clean (110) surface of RuAl, surface Al atom (bonded to 6 Ru and 3 Al, and to Cl of the adsorbate; level with the adsorbate-free surface's top heavy atom; one of 3 alike) beside reacted SiMeCl3 (split into CH3Si (on Al and Ru) and 3 × Cl (on Al and Ru)), surface coverage 1.00 nm⁻²; r2SCAN+rVV10 (remark: other products may be lower); minimum Al–Ru bond length: 2.51 Å; length of the longest aluminum–ruthenium bond: 2.68 Å; Al-Al bond length (min): 2.90 Å; longest Al–Al bond: 2.98 Å; d(Al–Cl_ads): 2.42 Å